SrMn$_{3}$(P$_{2}$O$_{7}$)$_{2}$ (space group P2$_{1}$/c, #14) / r²SCAN+U shifted to the HSE06 gap / refractive index extrapolated to infinite wavelength: 1.67 / high-frequency relative permittivity: 2.78 / optical constant n at 589 nm: 1.68 / long-wavelength birefringence: 0.013 / birefringence value (Δn) at λ = 589 nm: 0.013 / reciprocal dispersive power: 69
Cs$_{2}$MgNp$_{2}$S$_{6}$ (space group C2/m, #12) / r²SCAN+rVV10 shifted to the HSE06 gap / refractive index extrapolated to infinite wavelength: 2.14 / high-frequency relative permittivity: 4.57 / optical constant n at 589 nm: 2.25 / long-wavelength birefringence: 0.163 / birefringence value (Δn) at λ = 589 nm: 0.248 / photon energy at which the direct absorption coefficient reaches 1 μm⁻¹: 2.57 eV
BaGdAuS$_{3}$ (space group Cmcm, #63) / r²SCAN shifted to the HSE06 gap / refractive index extrapolated to infinite wavelength: 2.55 / high-frequency relative permittivity: 6.50 / optical constant n at 589 nm: 2.74 / long-wavelength birefringence: 0.077 / birefringence value (Δn) at λ = 589 nm: 0.098 / photon energy at which the direct absorption coefficient reaches 1 μm⁻¹: 2.76 eV
Zn$_{3}$O(SO$_{4}$)$_{2}$ (space group Cmcm, #63) / r²SCAN shifted to the HSE06 gap / refractive index extrapolated to infinite wavelength: 1.65 / high-frequency relative permittivity: 2.72 / optical constant n at 589 nm: 1.66 / long-wavelength birefringence: 0.003 / birefringence value (Δn) at λ = 589 nm: 0.003 / reciprocal dispersive power: 70
RbTl$_{3}$(SeO$_{4}$)$_{2}$ (space group P$\bar{3}$m1, #164) / r²SCAN shifted to the HSE06 gap / refractive index extrapolated to infinite wavelength: 1.87 / high-frequency relative permittivity: 3.49 / optical constant n at 589 nm: 1.91 / long-wavelength birefringence: 0.028 / birefringence value (Δn) at λ = 589 nm: 0.032 / reciprocal dispersive power: 29
Ca$_{3}$(AsO$_{4}$)$_{2}$ (space group C2/m, #12) / r²SCAN shifted to the HSE06 gap / refractive index extrapolated to infinite wavelength: 1.73 / high-frequency relative permittivity: 2.98 / optical constant n at 589 nm: 1.75 / long-wavelength birefringence: 0.050 / birefringence value (Δn) at λ = 589 nm: 0.052 / reciprocal dispersive power: 54
Fr$_{2}$TaSCl$_{5}$ (space group I4mm, #107) / r²SCAN+rVV10 shifted to the HSE06 gap / refractive index extrapolated to infinite wavelength: 1.91 / high-frequency relative permittivity: 3.66 / optical constant n at 589 nm: 1.98 / long-wavelength birefringence: 0.146 / birefringence value (Δn) at λ = 589 nm: 0.190 / reciprocal dispersive power: 18
CaBi15Ti12O48 (space group P1) / r²SCAN shifted to the HSE06 gap / refractive index extrapolated to infinite wavelength: 2.50 / high-frequency relative permittivity: 6.24 / optical constant n at 589 nm: 2.60 / long-wavelength birefringence: 0.104 / birefringence value (Δn) at λ = 589 nm: 0.093 / photon energy at which the direct absorption coefficient reaches 1 μm⁻¹: 1.02 eV
Pr$_{2}$GeBrCl (space group P3m1, #156) / r²SCAN+rVV10 shifted to the HSE06 gap / refractive index extrapolated to infinite wavelength: 3.56 / high-frequency relative permittivity: 12.7 / optical constant n at 589 nm: 2.21 / long-wavelength birefringence: 1.109 / birefringence value (Δn) at λ = 589 nm: 1.706 / photon energy at which the direct absorption coefficient reaches 1 μm⁻¹: 0.77 eV
Rb2NaAl6F21 (space group C2) / r²SCAN shifted to the HSE06 gap / refractive index extrapolated to infinite wavelength: 1.36 / high-frequency relative permittivity: 1.85 / optical constant n at 589 nm: 1.36 / long-wavelength birefringence: 0.004 / birefringence value (Δn) at λ = 589 nm: 0.004 / reciprocal dispersive power: 140
C$_{10}$H$_{10}$F$_{2}$O$_{6}$ (space group P$\bar{1}$, #2) / r²SCAN+rVV10 shifted to the HSE06 gap / refractive index extrapolated to infinite wavelength: 1.59 / high-frequency relative permittivity: 2.53 / optical constant n at 589 nm: 1.61 / long-wavelength birefringence: 0.078 / birefringence value (Δn) at λ = 589 nm: 0.083 / reciprocal dispersive power: 56
RbKNaBP$_{2}$ (space group C2/m, #12) / r²SCAN+rVV10 shifted to the HSE06 gap / refractive index extrapolated to infinite wavelength: 2.17 / high-frequency relative permittivity: 4.73 / optical constant n at 589 nm: 2.41 / long-wavelength birefringence: 0.424 / birefringence value (Δn) at λ = 589 nm: 0.650 / reciprocal dispersive power: 5.4
KNaYF$_{5}$ (space group C2/c, #15) / r²SCAN shifted to the HSE06 gap / refractive index extrapolated to infinite wavelength: 1.36 / high-frequency relative permittivity: 1.85 / optical constant n at 589 nm: 1.37 / long-wavelength birefringence: 0.018 / birefringence value (Δn) at λ = 589 nm: 0.019 / reciprocal dispersive power: 92
KCuPuSe$_{3}$ (space group Cmcm, #63) / r²SCAN+rVV10 shifted to the HSE06 gap / refractive index extrapolated to infinite wavelength: 2.92 / high-frequency relative permittivity: 8.55 / optical constant n at 589 nm: 2.29 / long-wavelength birefringence: 0.854 / birefringence value (Δn) at λ = 589 nm: 0.409 / photon energy at which the direct absorption coefficient reaches 1 μm⁻¹: 1.29 eV
Cs$_{4}$Ag$_{2}$SbP (space group Amm2, #38) / r²SCAN+rVV10 shifted to the HSE06 gap / refractive index extrapolated to infinite wavelength: 2.57 / high-frequency relative permittivity: 6.59 / optical constant n at 589 nm: 3.20 / long-wavelength birefringence: 0.327 / birefringence value (Δn) at λ = 589 nm: 0.869 / photon energy at which the direct absorption coefficient reaches 1 μm⁻¹: 1.90 eV
Ba(ClO$_{4}$)$_{2}$·3H$_{2}$O (space group P6$_{3}$/m, #176) / r²SCAN shifted to the HSE06 gap / refractive index extrapolated to infinite wavelength: 1.58 / high-frequency relative permittivity: 2.50 / optical constant n at 589 nm: 1.59 / long-wavelength birefringence: 0.001 / birefringence value (Δn) at λ = 589 nm: 0.001 / reciprocal dispersive power: 77 [expt.: refractive index = 1.533]
Na$_{2}$Mn$_{3}$PuS$_{6}$ (space group C2/m, #12) / r²SCAN shifted to the HSE06 gap / refractive index extrapolated to infinite wavelength: 3.02 / high-frequency relative permittivity: 9.10 / optical constant n at 589 nm: 2.55 / long-wavelength birefringence: 0.248 / birefringence value (Δn) at λ = 589 nm: 0.898 / photon energy at which the direct absorption coefficient reaches 1 μm⁻¹: 1.18 eV
V6O5F19 (space group P1) / r²SCAN+U+rVV10 shifted to the HSE06 gap / refractive index extrapolated to infinite wavelength: 1.84 / high-frequency relative permittivity: 3.38 / optical constant n at 589 nm: 1.88 / long-wavelength birefringence: 0.076 / birefringence value (Δn) at λ = 589 nm: 0.085 / reciprocal dispersive power: 25
C$_{7}$H$_{12}$N$_{4}$O$_{5}$ (space group P2$_{1}$, #4) / r²SCAN+rVV10 shifted to the HSE06 gap / refractive index extrapolated to infinite wavelength: 1.66 / high-frequency relative permittivity: 2.76 / optical constant n at 589 nm: 1.68 / long-wavelength birefringence: 0.216 / birefringence value (Δn) at λ = 589 nm: 0.235 / reciprocal dispersive power: 44
ThPaN$_{3}$ (space group Pnma, #62) / r²SCAN shifted to the HSE06 gap / refractive index extrapolated to infinite wavelength: 2.77 / high-frequency relative permittivity: 7.65 / optical constant n at 589 nm: 2.93 / long-wavelength birefringence: 0.115 / birefringence value (Δn) at λ = 589 nm: 0.133 / reciprocal dispersive power: 14
Sn$_{2}$OBr$_{2}$ (space group C2/m, #12) / r²SCAN+rVV10 shifted to the HSE06 gap / refractive index extrapolated to infinite wavelength: 2.46 / high-frequency relative permittivity: 6.04 / optical constant n at 589 nm: 2.78 / long-wavelength birefringence: 0.669 / birefringence value (Δn) at λ = 589 nm: 1.145 / photon energy at which the direct absorption coefficient reaches 1 μm⁻¹: 2.30 eV
K$_{3}$Bi$_{2}$InS$_{6}$ (space group C2/m, #12) / r²SCAN+rVV10 shifted to the HSE06 gap / refractive index extrapolated to infinite wavelength: 2.60 / high-frequency relative permittivity: 6.76 / optical constant n at 589 nm: 2.84 / long-wavelength birefringence: 0.229 / birefringence value (Δn) at λ = 589 nm: 0.320 / photon energy at which the direct absorption coefficient reaches 1 μm⁻¹: 3.00 eV
SrCaAl$_{2}$Si$_{2}$N$_{6}$ (space group P1, #1) / r²SCAN shifted to the HSE06 gap / refractive index extrapolated to infinite wavelength: 2.05 / high-frequency relative permittivity: 4.22 / optical constant n at 589 nm: 2.10 / long-wavelength birefringence: 0.045 / birefringence value (Δn) at λ = 589 nm: 0.052 / reciprocal dispersive power: 35
RbBi$_{3}$O$_{4}$Cl$_{2}$ (space group Amm2, #38) / r²SCAN shifted to the HSE06 gap / refractive index extrapolated to infinite wavelength: 2.09 / high-frequency relative permittivity: 4.38 / optical constant n at 589 nm: 2.16 / long-wavelength birefringence: 0.140 / birefringence value (Δn) at λ = 589 nm: 0.158 / reciprocal dispersive power: 22